Calculations on ordered Hf1.5Zr0.5In in P-3m1 with r2SCAN meta-GGA yield an E_form of -0.2 eV/atom. With rSCAN, we obtain for SrTiPt2Ga in I-4m2 (remark: doubtful: it includes the strain energy of another functional's geometry) an E_form of -0.9 eV/atom. Calculations on Cu1 Ga1 Ge1 in P4/nmm with DFT (PBEsol) yield an E_form of 0.0 eV/atom. Calculations on Ni1 Ti2 in I4/mmm with MS2 (remark: doubtful: it includes the strain energy of another functional's geometry) yield an E_form of -0.3 eV/atom. Experiment gives Ni1 Ti2 (Fd-3m) a formation enthalpy of -20 kcal/mol (298 K). With PET-OMat-S+D3(BJ) (machine-learned potential), we obtain for SrCa2N2 in P-3m1 an E_form of -0.8 eV/atom. With SevenNet-l3i5 (machine-learned potential), we obtain for ZrNbVN3 in P-3m1 an E_form of -1.2 eV/atom. Calculations on Ba1 H6 Pd1 in R-3m with revTPSS yield an E_form of -0.2 eV/atom. With TPSS, we obtain for Al4 Cu1 Ir2 Pt1 in C222 (remark: doubtful: it includes the strain energy of another functional's geometry) an E_form of -0.8 eV/atom. With optB88-vdW, we obtain for Pd6 Sb1 Zr1 in P4/mmm an E_form of -0.6 eV/atom. With HSE06 hybrid DFT, we obtain for In1 N5 Sc3 Y1 in Imm2 an E_form of -1.5 eV/atom. With optPBE-vdW, we obtain for Na3Sr3Zn3Bi2As in Imm2 (remark: doubtful: it includes the strain energy of another functional's geometry) an E_form of -0.5 eV/atom. With WC, we obtain for Ag6 Bi1 Sb1 in Pmm2 (remark: doubtful: it includes the strain energy of another functional's geometry) an E_form of 0.0 eV/atom. Calculations on Al2 B6 Zn1 in P6/mmm with RPA@r2SCAN yield an E_form of 0.0 eV/atom. Calculations on N1 Se1 Ti1 Zr1 in R3m with rMS-RPBEl yield an E_form of -1.3 eV/atom. With PET-MAD-S 1.6 (machine-learned potential), we obtain for F1 Sc1 Se1 in P4/nmm an E_form of -2.9 eV/atom. With RPA@r2SCAN, we obtain for Au1 Li2 Zn1 in F-43m an E_form of -0.4 eV/atom.